Calculated properties

Calculations on a sheet of GaTe (on the lattice of GaSe) with GGA-PBEsol yield an ionization energy of 4.30 eV. Calculations on a two-dimensional structure of SnBrI (lattice fixed to that of PbBrI) with HSEsol (remark: doubtful) yield an ionization energy of 6.64 eV. Calculations on a two-dimensional structure of AgBiPCl (under an in-plane biaxial strain of +2%) with HSEsol (remark: doubtful) yield an ionization energy of 4.67 eV. Calculations on a two-dimensional structure of PbBi2Se4 (uniaxial strain of +3% in the sheet plane, transverse to the shortest primitive vector, no Poisson relaxation) with HSE06@PBE yield an ionization energy of 6.30 eV. With DFT-LDA, we obtain for a two-dimensional structure of BiCl3 (lattice fixed to that of YCl3) an ionization energy of 7.72 eV. Calculations on a two-dimensional structure of PbSnAs2 with GGA-PBEsol (remark: doubtful) yield an ionization energy of 4.34 eV. With r2SCAN meta-GGA, we obtain for a two-dimensional structure of CoSBr an ionization energy of 5.74 eV. With GGA-PBE, we obtain for a two-dimensional structure of GeSb2SeTe3 (uniaxially strained by -1% along a shortest lattice vector) (remark: doubtful) an ionization energy of 5.77 eV. Calculations on a two-dimensional structure of AsSbSeTe2 (lattice fixed to that of ScSbSeTe2) with r2SCAN meta-GGA (remark: doubtful) yield an ionization energy of 5.81 eV. With GGA-PBE, we obtain for a two-dimensional structure of ScSbSeSTe (under an in-plane biaxial strain of +2%) (remark: doubtful) an ionization energy of 6.14 eV. With RPBE+D3+SOC, we obtain for a two-dimensional structure of BeSiCSe (remark: doubtful) an ionization energy of 4.94 eV. Calculations on a two-dimensional structure of HfTiS4 with GGA-PBE yield an ionization energy of 6.12 eV. With r2SCAN+rVV10, we obtain for a two-dimensional structure of VOBr an ionization energy of 5.55 eV. Calculations on a two-dimensional structure of ZrSSe (lattice fixed to that of PtSSe) with GGA-PBE yield an ionization energy of 5.66 eV. With GGA-PBEsol, we obtain for a two-dimensional structure of ScInSe2Te (remark: doubtful) an ionization energy of 5.02 eV. Calculations on a two-dimensional structure of GaSe (lattice fixed to that of GaS) with HSE06@PBE yield an ionization energy of 6.12 eV. Calculations on a two-dimensional structure of GeBi2Te4 with optB88-vdW (remark: doubtful) yield an ionization energy of 5.56 eV. With optB88-vdW, we obtain for a two-dimensional structure of MoO2 an ionization energy of 7.06 eV. With GGA-PBE, we obtain for a two-dimensional structure of HgSnCl4 an ionization energy of 6.87 eV. With DFT-LDA, we obtain for a two-dimensional structure of WSSe (remark: doubtful) an ionization energy of 6.05 eV. With GGA-PBE, we obtain for a sheet of WSeTe (+4.5% biaxial strain in its plane) (remark: doubtful) an ionization energy of 4.57 eV. With GGA-PBEsol, we obtain for a two-dimensional structure of InGaSSe (under an in-plane biaxial strain of +3%) (remark: doubtful) an ionization energy of 5.93 eV. With GGA-PBEsol, we obtain for a two-dimensional structure of GeP an ionization energy of 5.64 eV. With r2SCAN+D3(BJ), we obtain for a sheet of Sb2Te3 an ionization energy of 5.04 eV. Calculations on a two-dimensional structure of Pt3SeS5 with HSE06@PBE (remark: doubtful) yield an ionization energy of 7.01 eV. With GGA-PBE, we obtain for a two-dimensional structure of BiSbS3 (under an in-plane biaxial strain of +3%) (remark: doubtful) an ionization energy of 6.26 eV. With GGA-PBE, we obtain for a two-dimensional structure of SnPtS3Se (remark: doubtful) an ionization energy of 6.23 eV. Calculations on a two-dimensional structure of In4TeSSe2 with r2SCAN meta-GGA (remark: doubtful) yield an ionization energy of 6.05 eV. Calculations on a sheet of PtS2 with DFT-LDA yield an ionization energy of 6.52 eV. With PBEsol+D3, we obtain for a two-dimensional structure of Sb2S3 an ionization energy of 5.92 eV. Calculations on a two-dimensional structure of SnSSe (uniaxially strained by +2.4% along a shortest lattice vector) with optB88-vdW (remark: doubtful) yield an ionization energy of 6.91 eV. Calculations on a two-dimensional structure of CrGaS2Cl2 (lattice fixed to that of CrGaS2Br2) with GGA-PBEsol (remark: doubtful) yield an ionization energy of 6.10 eV.